{"formula": "CaSn2F6", "sg": "P-1", "xc": "r2SCAN+SOC", "r2SCAN+SOC band gap [eV]": 3.70}
{"formula": "V3B2", "sg": "P4/mbm", "xc": "r2SCAN meta-GGA", "Drude plasma frequency [eV]": 4.01, "RMS Fermi velocity [×10⁵ m/s]": 4.42, "ρ0λ product [×10⁻¹⁶ Ω m²]": 14.1, "lowest plasma frequency ωp [eV]": 3.65, "ωp,max [eV]": 4.66, "ρ × λ (best axis) [×10⁻¹⁶ Ω m²]": 10.7}
{"formula": "AgBr₆Rb₂Rh", "sg": "P3̄m1, No. 164", "xc": "HSE06 hybrid DFT", "calculated band gap [eV]": 2.20}
{"formula": "Na₂S₅SiTi", "sg": "Cmc2₁, No. 36", "xc": "r2SCAN meta-GGA", "atomic volume [Å^3/atom]": 20.9}
{"formula": "F₁₁Nb₂Sr", "sg": "Ibam, No. 72", "xc": "r2SCAN meta-GGA", "electronic density of states at the Fermi level N(EF) [per eV per atom]": 0.087}
{"formula": "Ag₁₄BiIn", "sg": "P4/mmm, No. 123", "xc": "r2SCAN meta-GGA", "CIE L*": 92, "CIE 1976 a* coordinate": -4, "CIELAB yellow-blue coordinate b*": 10, "chroma (C*ab)": 11}
{"formula": "Y3Rh5Si2", "sg": "P4/mbm", "xc": "r2SCAN meta-GGA", "zz component of the Si electric-field-gradient tensor in its principal axis system [×10²¹ V/m²]": -1.38, "quadrupole asymmetry parameter for silicon": 0.68}
{"formula": "AlScSe₃", "sg": "Ama2, No. 40", "xc": "r2SCAN+rVV10 shifted to the HSE06 gap", "refractive index na at 589 nm": 2.76, "n (E ∥ b, λ = 589 nm)": 2.55, "nc(589 nm)": 2.74}
{"formula": "Gd₃NSe₃", "sg": "Pnma, No. 62", "xc": "r2SCAN meta-GGA", "N local moment [μB]": -0.04}
{"formula": "Ba2SrCaAu", "sg": "P4/mmm", "xc": "r2SCAN meta-GGA", "imaginary dielectric function ε2 (interband only) at 3 eV": 3.5, "imaginary dielectric function ε2 (interband only) at 5 eV": 2.4}
{"formula": "Ta10TeSe3", "sg": "P4mm", "xc": "r2SCAN+rVV10", "CIE L*": 76, "CIE 1976 a* coordinate": 0.00, "CIELAB yellow-blue coordinate b*": 8, "chroma (C*ab)": 8}
{"formula": "P₂Rh₃Y", "sg": "C2/m, No. 12", "xc": "r2SCAN meta-GGA", "imaginary dielectric function ε2 (interband only) at 0.5 eV": 44, "imaginary dielectric function ε2 (interband only) at 0.75 eV": 31, "imaginary dielectric function ε2 (interband only) at 1 eV": 28, "imaginary dielectric function ε2 (interband only) at 1.25 eV": 26, "imaginary dielectric function ε2 (interband only) at 1.5 eV": 23, "imaginary dielectric function ε2 (interband only) at 2 eV": 23}
{"formula": "TiPdSi", "sg": "P21/m", "xc": "r2SCAN meta-GGA", "imaginary dielectric function ε2 (interband only) at 3 eV": 14, "imaginary dielectric function ε2 (interband only) at 5 eV": 9.2}
{"formula": "PdSe₃Te₄Y₈", "sg": "R3̄m, No. 166", "xc": "r2SCAN+rVV10", "Y–Pd nearest-neighbor distance [Å]": 2.78, "Y–Se nearest-neighbor distance [Å]": 2.88, "Y–Te nearest-neighbor distance [Å]": 3.08}
{"formula": "RbPu3O9", "sg": "P-1", "xc": "r2SCAN+U", "calculated electronic band gap Eg with SOC included [eV]": 0.00}
{"formula": "Ca₄Pd₂Pt", "sg": "R3̄m, No. 166", "xc": "r2SCAN meta-GGA", "remark": "metallic, and in good metals electrons carry most of the heat", "ratio of bulk modulus to shear modulus": 2.19, "vl [km/s]": 3.74, "transverse speed of sound [km/s]": 1.99, "average acoustic velocity [km/s]": 2.23, "θ_Debye [K]": 228, "minimum lattice thermal conductivity κ_min [W/(m K)]": 0.51}